Simulation summary

AlN, Ca_Al–Hf_Al pair, lowest-energy configuration for each charge state by HSE06 (remark: not checked against measurements) → hydrostatic strain-induced shift in formation energy for charge state q = -1 at ΔV/V = -1.5%, with E_F at the valence band maximum 439 meV, hydrostatic strain-induced shift in formation energy for charge state q = -1 at ΔV/V = +1.5%, with E_F at the valence band maximum -431 meV, change in defect formation energy at -2% biaxial strain in the (001) plane for charge state -1, with the Fermi level at the VBM 1206 meV, change in defect formation energy at +2% biaxial strain in the (001) plane for charge state -1, with the Fermi level at the VBM -1256 meV, strain-induced shift in formation energy for the lowest-energy defect orientation, uniaxial stress along [100], -1% strain, q = -1, E_F = E_VBM 211 meV, strain-induced shift in formation energy for the lowest-energy defect orientation, uniaxial stress along [100], +1% strain, q = -1, E_F = E_VBM -232 meV
alpha-Al2O3, Zn_Al–V_O pair, lowest-energy configuration for each charge state by HSE06 (remark: not checked against measurements) → hydrostatic strain-induced shift in formation energy for charge state q = +1 at ΔV/V = -1.5%, with E_F at the valence band maximum 139 meV, hydrostatic strain-induced shift in formation energy for charge state q = +1 at ΔV/V = +1.5%, with E_F at the valence band maximum -144 meV, change in defect formation energy at -2% biaxial strain in the (001) plane for charge state +1, with the Fermi level at the VBM 335 meV, change in defect formation energy at +2% biaxial strain in the (001) plane for charge state +1, with the Fermi level at the VBM -201 meV, strain-induced shift in formation energy for the lowest-energy defect orientation, uniaxial stress along [100], -1% strain, q = +1, E_F = E_VBM 18 meV, strain-induced shift in formation energy for the lowest-energy defect orientation, uniaxial stress along [100], +1% strain, q = +1, E_F = E_VBM -62 meV
wurtzite GaN (P63mc), Be on Ga's site next to F on N's site, in its lowest form at each charge by HSE06 (remark: not checked against measurements) → hydrostatic strain-induced shift in formation energy for charge state q = +1 at ΔV/V = -1.5%, with E_F at the valence band maximum -29 meV, hydrostatic strain-induced shift in formation energy for charge state q = +1 at ΔV/V = +1.5%, with E_F at the valence band maximum 21 meV, change in defect formation energy at -2% biaxial strain in the (001) plane for charge state +1, with the Fermi level at the VBM 36 meV, change in defect formation energy at +2% biaxial strain in the (001) plane for charge state +1, with the Fermi level at the VBM 31 meV, strain-induced shift in formation energy for the lowest-energy defect orientation, uniaxial stress along [100], -1% strain, q = +1, E_F = E_VBM 10 meV, strain-induced shift in formation energy for the lowest-energy defect orientation, uniaxial stress along [100], +1% strain, q = +1, E_F = E_VBM 2 meV
4H-SiC, P_C–Sc_Si pair, lowest-energy configuration for each charge state by HSE06 (remark: not checked against measurements) → ΔE_f (q = 0) at a hydrostatic volume change ΔV/V_0 = -1.5% 442 meV, ΔE_f (q = 0) at a hydrostatic volume change ΔV/V_0 = +1.5% -432 meV, E_form(ε_biax = -2%) − E_form(ε_biax = 0), (001) plane, q = 0 1391 meV, E_form(ε_biax = +2%) − E_form(ε_biax = 0), (001) plane, q = 0 -1323 meV, formation energy at -1% strain under [100] uniaxial stress relative to the unstrained crystal, charge state 0, energetically most favourable orientation 264 meV, formation energy at +1% strain under [100] uniaxial stress relative to the unstrained crystal, charge state 0, energetically most favourable orientation -272 meV
baddeleyite-type HfO2, Lu_Hf–Ta_Hf pair, lowest-energy configuration for each charge state by HSE06 (remark: the supercell may bias an open shell's anisotropy; not checked against measurements) → hydrostatic strain-induced shift in formation energy for charge state q = -1 at ΔV/V = -1.5%, with E_F at the valence band maximum 77 meV, hydrostatic strain-induced shift in formation energy for charge state q = -1 at ΔV/V = +1.5%, with E_F at the valence band maximum -62 meV, change in defect formation energy at -2% biaxial strain in the (001) plane for charge state -1, with the Fermi level at the VBM 185 meV, change in defect formation energy at +2% biaxial strain in the (001) plane for charge state -1, with the Fermi level at the VBM -161 meV, change in defect formation energy at -1% strain under uniaxial stress along [100], charge state -1, Fermi level at the VBM 62 meV, change in defect formation energy at +1% strain under uniaxial stress along [100], charge state -1, Fermi level at the VBM -63 meV